Computed values

- In-Sn compound In<sub>2</sub>Sn<sub>17</sub> (P1, triclinic): r2SCAN energy above the lowest-energy combination of other phases 64 meV per atom, crystal binding energy relative to isolated atoms 3.11 eV atom⁻¹
- K-Ba-Bi compound K<sub>4</sub>BaBi<sub>2</sub> (R3m, rhombohedral): r2SCAN energy above the lowest-energy combination of other phases 31 meV per atom
- Lu-Ag-Pb compound LuAgPb (F-43m, cubic): r2SCAN energy above the lowest-energy combination of other phases 11 meV per atom, N(E<sub>F</sub>) 0.13 per eV per atom
- HfS<sub>5</sub>SeZr (Pm, monoclinic): r2SCAN+rVV10 energy above the lowest-energy combination of other phases 13 meV per atom